Calculated properties

ZnSiO3 in Imm2 (started as Imm2) was studied in GGA-PBEsol, where its softest optical mode frequency at q = 0 (negative if unstable) equals 106.3 cm^-1, its average ε∞ equals 4.112 and its zero-frequency electronic refractive index (directional average) equals 2.028. When ZnSiO3 (amorphous) is measured, the refractive index is 1.65 (at 589 nm).
rocksalt NaBr in #225 (under biaxial strain of -1.2% in the (001) plane) was studied in GGA-PBEsol, where its softest optical mode frequency at q = 0 (negative if unstable) equals 128.7 cm^-1, its average ε∞ equals 2.959, its zero-frequency electronic refractive index (directional average) equals 1.720 and its birefringence Δn (ne − no) equals 0.000. When unstrained NaBr (Fm-3m) is measured, the refractive index is 1.64 (single crystal, at 589.3 nm). When unstrained NaBr (rocksalt, Fm-3m) is measured, the electronic permittivity is 2.6 (long-wavelength electronic).
L10 NiCu (under biaxial strain of +1.5% in the (100) plane) was studied in DFT-LDA, where its softest optical mode frequency at q = 0 (negative if unstable) equals 190.1 cm^-1.
Within SevenNet-l3i5 (machine-learned potential), the Re-Co-Ni-Al compound ReCoNiAl in #99 is found to have a softest optical mode frequency at q = 0 (negative if unstable) of 93.06 cm^-1.
smithsonite (ZnCO3) in #167 (-1.2% [0001] uniaxial strain) was studied in GGA-PBEsol, where its softest optical mode frequency at q = 0 (negative if unstable) equals 148.7 cm^-1, its average ε∞ equals 3.496, its zero-frequency electronic refractive index (directional average) equals 1.870 and its birefringence Δn (ne − no) equals -0.261. Experimentally, unstrained ZnCO3 (R-3c) has a refractive index of 1.7. Experimentally, unstrained ZnCO3 (smithsonite, R-3c) has a size of the birefringence of 0.227 (at 589 nm).
cubic perovskite CsCaCl3 (under biaxial strain of -1.5% in the (110) plane) was studied in DFT-LDA, where its softest optical mode frequency at q = 0 (negative if unstable) equals 45.68 cm^-1.
B4PN3 in P-43m was studied in PET-OMat-S (machine-learned potential), where its softest optical mode frequency at q = 0 (negative if unstable) equals 462.4 cm^-1.
the Hf-Pd compound Hf2Pd in #139 was studied in r²SCAN, where its softest optical mode frequency at q = 0 (negative if unstable) equals 113.1 cm^-1.
GaAl4P4As in #160 (at 8 gigapascals) was studied in GGA-PBEsol, where its softest optical mode frequency at q = 0 (negative if unstable) equals 50.56 cm^-1, its average ε∞ equals 8.820, its zero-frequency electronic refractive index (directional average) equals 2.970 and its birefringence Δn (ne − no) equals -0.004.
LuPt4P2 in P42/mnm was studied in GGA-PBEsol, where its softest optical mode frequency at q = 0 (negative if unstable) equals 25.29 cm^-1.
the lithium tin antimonide LiSnSb in #36 was studied in PET-OMAD-S (machine-learned potential), where its softest optical mode frequency at q = 0 (negative if unstable) equals 43.71 cm^-1.
MnS in P63/mmc was studied in DFT-LDA (remark: not the ground state), where its softest optical mode frequency at q = 0 (negative if unstable) equals 167.8 cm^-1.
Cd3Hg2S4Se in #160 was studied in PET-OMat-S (machine-learned potential), where its softest optical mode frequency at q = 0 (negative if unstable) equals 22.55 cm^-1.
Within SevenNet-l3i5 (machine-learned potential), In7P4As2Sb in #8 is found to have a softest optical mode frequency at q = 0 (negative if unstable) of 40.88 cm^-1.
AlNbO4 in P21 was studied in SevenNet-0 (machine-learned potential), where its softest optical mode frequency at q = 0 (negative if unstable) equals 88.66 cm^-1.
BaAg2Pb in R-3m was studied in PET-OMat-S (machine-learned potential), where its softest optical mode frequency at q = 0 (negative if unstable) equals 50.54 cm^-1.